Calculated properties

With r2SCAN, we obtain for Ti2MoNi in #123 a G of 72.1 GPa, a Young's modulus of elasticity of 190 GPa, a Poisson's ratio σ of 0.32, a crystal density of 7.19 g/cc, an inverse volume compressibility of 178 GPa and a universal elastic anisotropy index of 0.38.
With r2SCAN, we obtain for CuGePSe in #160 a G of 35.0 GPa, a Young's modulus of elasticity of 91.4 GPa, a Poisson's ratio σ of 0.30, a crystal density of 5.02 g/cc, an inverse volume compressibility of 77.3 GPa and a universal elastic anisotropy index of 0.66.
With r2SCAN+U, we obtain for NiScTeO6 in P42nm a G of 64.6 GPa, a Young's modulus of elasticity of 172 GPa, a Poisson's ratio σ of 0.33, a crystal density of 5.46 g/cc, an inverse volume compressibility of 165 GPa and a universal elastic anisotropy index of 1.1.
Calculations on Mg4Ru2GeSi in #187 with r2SCAN yield a G of 52.0 GPa, a Young's modulus of elasticity of 133 GPa, a Poisson's ratio σ of 0.28, a crystal density of 4.85 g/cc, an inverse volume compressibility of 89.9 GPa and a universal elastic anisotropy index of 0.42.
Calculations on Hf3Fe2Ag in #123 with r2SCAN yield a G of 56.2 GPa, a Young's modulus of elasticity of 148 GPa, a Poisson's ratio σ of 0.31, a crystal density of 12.2 g/cc, an inverse volume compressibility of 132 GPa and a universal elastic anisotropy index of 0.10.
With r2SCAN, we obtain for Yb2Sn in P63/mmc a G of 29.5 GPa, a Young's modulus of elasticity of 72.7 GPa, a Poisson's ratio σ of 0.23, a crystal density of 9.19 g/cc, an inverse volume compressibility of 44.2 GPa and a universal elastic anisotropy index of 0.27.
In the lab, RuSe2 (pyrite, Pa-3) shows a density of 8.25 g/cm³. With r2SCAN, we obtain for RuSe2 in Pnnm a G of 90.9 GPa, a Young's modulus of elasticity of 225 GPa, a Poisson's ratio σ of 0.23, a crystal density of 7.80 g/cc, an inverse volume compressibility of 141 GPa and a universal elastic anisotropy index of 0.45.
With r2SCAN, we obtain for AgScS2 in #164 a G of 19.8 GPa, a Young's modulus of elasticity of 54.9 GPa, a Poisson's ratio σ of 0.38, a crystal density of 4.68 g/cc, an inverse volume compressibility of 77.5 GPa and a universal elastic anisotropy index of 5.3.
Calculations on Ca2LaZn2Si2 in #166 with r2SCAN+rVV10 yield a G of 30.1 GPa, a Young's modulus of elasticity of 74.6 GPa, a Poisson's ratio σ of 0.24, a crystal density of 3.79 g/cc, an inverse volume compressibility of 44.3 GPa and a universal elastic anisotropy index of 2.5.
Calculations on Sc2Ag2C in R-3m with r2SCAN yield a G of 39.9 GPa, a Young's modulus of elasticity of 105 GPa, a Poisson's ratio σ of 0.31, a crystal density of 6.10 g/cc, an inverse volume compressibility of 91.9 GPa and a universal elastic anisotropy index of 0.93.
With r2SCAN, we obtain for Ba2NiRhSn4 in #38 a G of 24.9 GPa, a Young's modulus of elasticity of 65.0 GPa, a Poisson's ratio σ of 0.31, a crystal density of 7.15 g/cc, an inverse volume compressibility of 54.6 GPa and a universal elastic anisotropy index of 0.95.
Calculations on Ba2Pt2In in #71 with r2SCAN yield a G of 21.0 GPa, a Young's modulus of elasticity of 56.2 GPa, a Poisson's ratio σ of 0.34, a crystal density of 9.33 g/cc, an inverse volume compressibility of 56.3 GPa and a universal elastic anisotropy index of 0.24.
With r2SCAN+U, we obtain for CaVF4 in #109 a G of 24.4 GPa, a Young's modulus of elasticity of 67.0 GPa, a Poisson's ratio σ of 0.37, a crystal density of 3.28 g/cc, an inverse volume compressibility of 85.4 GPa and a universal elastic anisotropy index of 7.2.
With r2SCAN, we obtain for Ba3Ho4O9 in #155 a G of 53.6 GPa, a Young's modulus of elasticity of 139 GPa, a Poisson's ratio σ of 0.30, a crystal density of 7.52 g/cc, an inverse volume compressibility of 115 GPa and a universal elastic anisotropy index of 0.35.
Calculations on LiPdPaTe3 in P21/m with r2SCAN+rVV10 yield a G of 19.3 GPa, a Young's modulus of elasticity of 48.6 GPa, a Poisson's ratio σ of 0.26, a crystal density of 7.82 g/cc, an inverse volume compressibility of 28.7 GPa and a universal elastic anisotropy index of 1.5.
With r2SCAN, we obtain for LaMn6As4 in #187 a G of 47.7 GPa, a Young's modulus of elasticity of 117 GPa, a Poisson's ratio σ of 0.23, a crystal density of 6.62 g/cc, an inverse volume compressibility of 71.9 GPa and a universal elastic anisotropy index of 0.09.
With r2SCAN, we obtain for Ti6ON2 in #162 a G of 103 GPa, a Young's modulus of elasticity of 263 GPa, a Poisson's ratio σ of 0.27, a crystal density of 4.99 g/cc, an inverse volume compressibility of 193 GPa and a universal elastic anisotropy index of 2.5.
With r2SCAN, we obtain for Zr4PdZn in #123 a G of 48.0 GPa, a Young's modulus of elasticity of 126 GPa, a Poisson's ratio σ of 0.32, a crystal density of 7.37 g/cc, an inverse volume compressibility of 114 GPa and a universal elastic anisotropy index of 1.3.
With r2SCAN+rVV10, we obtain for C18H14N2O4 in P-1 a G of 8.7 GPa, a Young's modulus of elasticity of 22.7 GPa, a Poisson's ratio σ of 0.30, a crystal density of 1.55 g/cc, an inverse volume compressibility of 13.1 GPa and a universal elastic anisotropy index of 32.
With r2SCAN, we obtain for Sc5NSe4 in #87 a G of 51.4 GPa, a Young's modulus of elasticity of 129 GPa, a Poisson's ratio σ of 0.25, a crystal density of 4.91 g/cc, an inverse volume compressibility of 85.3 GPa and a universal elastic anisotropy index of 0.29.
Calculations on MgHf3Zn4 in #47 with r2SCAN yield a G of 43.8 GPa, a Young's modulus of elasticity of 116 GPa, a Poisson's ratio σ of 0.32, a crystal density of 9.73 g/cc, an inverse volume compressibility of 107 GPa and a universal elastic anisotropy index of 2.6.
Calculations on AgMg(SeO3)2 in #12 with r2SCAN yield a G of 22.8 GPa, a Young's modulus of elasticity of 59.8 GPa, a Poisson's ratio σ of 0.31, a crystal density of 4.38 g/cc, an inverse volume compressibility of 40.7 GPa and a universal elastic anisotropy index of 2.9.
With r2SCAN, we obtain for MgTi2Pt9 in P4/mmm a G of 108 GPa, a Young's modulus of elasticity of 281 GPa, a Poisson's ratio σ of 0.30, a crystal density of 17.2 g/cc, an inverse volume compressibility of 239 GPa and a universal elastic anisotropy index of 0.22.
With r2SCAN+rVV10, we obtain for ScTe5 in #63 a G of 11.9 GPa, a Young's modulus of elasticity of 30.7 GPa, a Poisson's ratio σ of 0.28, a crystal density of 5.63 g/cc, an inverse volume compressibility of 21.1 GPa and a universal elastic anisotropy index of 4.6.